Calculated properties

- TiTa$_2$NbC$_4$(100) surface (I$\bar{4}$m2, tetragonal), 11.0 Å thick film: HSE06 density of states N(E) averaged over approximately E$_F$ ± 0.2 eV 0.320 states/eV per atom
- TaMo$_2$C(11$\bar{2}$0) surface (P6$_3$/mmc, hexagonal), 7.5 Å thick film: PBEsol surface energy per unit area 3.04 J/m2
- RhCu$_4$Al$_5$(110) surface (P4/m, tetragonal), 9.3 Å thick film: r²SCAN+rVV10 calculated band gap E$_g$ 0.00 eV
- In$_6$GaAs$_5$Sb$_2$ (Cm, monoclinic): r2SCAN calculated electronic gap between occupied and empty levels 0.000 eV
- AgInSn$_3$(001) surface (C2/m, monoclinic), 11.6 Å thick film: r²SCAN+SOC density of states N(E) averaged over approximately E$_F$ ± 0.2 eV 0.377 states/eV per atom
- ZrRu$_3$C (Pm$\bar{3}$m, cubic), Na substituting for Zr (NaZr), 1/8 substitution: HSE06 energy of substitution 3.97 eV
- Hf$_2$Pt$_3$Ni$_3$ (P6$_3$/mmc, hexagonal), neutral Pt vacancy (VPt), calculated in a cell of 48 atoms: r2SCAN average displacement of first-nearest-neighbor atoms away from the defect site -0.044 angstrom, maximum change in position of a host atom 0.154 angstrom
- Nb$_2$FePtSn$_2$ (Fdd2, orthorhombic): HISS calculated widest band gap in the vicinity of the Fermi level 1.330 eV, calculated electronic gap between occupied and empty levels 1.330 eV
- RuIrPd(11$\bar{2}$0) surface (P3m1, trigonal), 4.1 Å thick film: r2SCAN surface energy per unit area 2.66 J/m2
- VW$_2$ (I4/mmm, tetragonal): LDA density of states N(E) averaged over approximately E$_F$ ± 0.4 eV 0.517 states/eV per atom
- Ba$_3$LaO$_4$ (P$\bar{1}$, triclinic): HSE06 density of states N(E) averaged over approximately E$_F$ ± 0.4 eV 0.208 states/eV per atom
- RhCoPd$_2$As$_2$ (P$\bar{4}$m2, tetragonal), Zn substituting for Pd (ZnPd), 1/8 substitution: r2SCAN density of states N(E) averaged over approximately E$_F$ ± 0.4 eV 0.383 states/eV per atom
- La$_3$Ti$_2$N$_6$, thin (101)-oriented layer, thickness t ≈ 8 Å (ordered-cell indices), Zr substitution at the outermost Ti sites: HSE06 (remark: doubtful: this k-mesh is coarse for a metal) workfunction 4.07 eV
- Nb3Ru (Immm), (010) surface, 9.0 Å film: HSE06 calculated band gap E$_g$ 0.00 eV
- Ta$_{13}$Mo$_3$ (Amm2, orthorhombic), neutral Mo vacancy (VMo) (next to 1 Mo and 7 Ta), calculated in a cell of 32 atoms: HSE12s density of states N(E) averaged over approximately E$_F$ ± 0.4 eV 0.964 states/eV per atom
- Sc2CdSnO6 (R3): r2SCAN lattice parameter a 5.419 angstrom, length of lattice vector c 14.52 angstrom